baddeleyite (ZrO2), native O interstitial, charge -1, spin 1/2, about C1 symmetry, nucleus: Zr with 7 O at 2.06 to 2.29 Å, 3.19 Å from the atom with the most spin by HSE06 (remark: this charge is never the stable one; the isotropic part is numerically unsure by about 3 MHz; the isotropic part lacks core polarization) -> smallest-magnitude principal value of the ⁹¹Zr hyperfine tensor 6.11 MHz, A(⁹¹Zr) principal value (middle in magnitude) 6.22 MHz, largest-magnitude principal value of the ⁹¹Zr hyperfine tensor 6.86 MHz